Calculated properties

* NaTlBa2Br6 (space group R3): DFT-r2SCAN electron effective mass 1.14 electron masses
* CaYSe2 (space group P4/mmm): DFT (LDA) volume 23.1 Å³ per atom
* CuNb2Sb3 (space group P-4m2): MN12-L density of states within about 0.2 eV of the Fermi level 0.558 states/eV per atom
* tetragonal Cs3 Rb1 Te2 (space group P-4m2, tetragonal): RS-DDH+SOC calculated band gap 3.32 eV
* rhombohedral Al1 Ga4 Sb5 (space group R3m, rhombohedral): optB88-vdW (remark: doubtful: it includes the strain energy of another functional's geometry) formation energy -0.17 eV per atom
* rhombohedral Pb3 S4 Sr1 (space group R-3m, rhombohedral): AM05 volume 26.3 Å³ per atom
* orthorhombic B4 Co2 Mo1 (space group Immm, orthorhombic): BEEF-vdW formation energy -0.39 eV per atom
* cubic Fe5 Mn1 (space group F-43m, cubic), at 5 GPa: DFT-PBEsol volume 11.3 Å³ per atom
* NbAgCo3Ni (space group R3m): DFT-HSE06 calculated band gap 0.00 eV
* rhombohedral Ba1 In2 O6 Pb1 (space group R-3, rhombohedral): MACE-MPA-0 (machine-learned potential) formation energy -1.78 eV per atom
* hexagonal C1 Hf1 Mo1 N1 (space group P-6, hexagonal): optB88-vdW density of states within about 0.4 eV of the Fermi level 0.448 states/eV per atom
* trigonal barium aluminum silicate (space group P-3, trigonal): MACE-MPA-0 (machine-learned potential) (remark: without LO-TO splitting) highest zone-center phonon 1142 cm⁻¹
* trigonal Al2 In1 P2 Sb1 (space group P3m1, trigonal): DFT-PBEsol calculated band gap 0.00 eV
* orthorhombic As1 H1 (space group Ama2, orthorhombic): rev-vdW-DF2 (remark: doubtful: it relaxed to a cell whose proportions differ from the given one's by over 8%) calculated band gap 0.02 eV
* rhombohedral Cr1 Hf2 Mn3 (space group R-3m, rhombohedral), +0.75% uniaxial strain along [1-100]: r²SCAN+rVV10 (remark: doubtful) magnetic moment 0.59 μB per atom
* cubic Au1 Ca1 Sb1 Sr1 (space group F-43m, cubic): DFT (LDA) elastic constant C44 21.05 GPa, Poisson's ratio (Hill average) 0.287, longitudinal speed of sound in a polycrystal 3.510 km/s, transverse speed of sound in a polycrystal 1.918 km/s, elastic Debye temperature 214.3 K